According to a photodiode's simulation (drift-diffusion, with HSE06's gap and AMSET on r2SCAN's bands), Sb4(P2Se6)3 [P21/c] has a η × f_3dB of 0.00 GHz.

According to a photodiode's simulation (drift-diffusion, with HSE06's gap and carriers and r2SCAN+rVV10's spectrum), the barium yttrium silver telluride BaYAgTe3 [Cmcm] has a η × f_3dB of 0.00 GHz and a QE (λ = 850 nm) of 0.00 %.

According to a photodiode's simulation (drift-diffusion, with HSE06's gap and AMSET on r2SCAN's bands), Ba2Mg(BO3)2 [R-3m] has a η × f_3dB of 0.00 GHz and a QE (λ = 213 nm) of 0.00 %.

At the a photodiode's simulation (drift-diffusion, with HSE06's gap and AMSET on r2SCAN's bands) level, X2-Sc2SiO5 [C2/c] shows a η × f_3dB of 0.00 GHz and a QE (λ = 193 nm) of 0.00 %.